Computed values

RPBE at r²SCAN's lattice run on AlN, complex of Si replacing Al and C replacing N, charge 0, Cs symmetry finished: bond length Si-C (at the defect) = 1.783 Å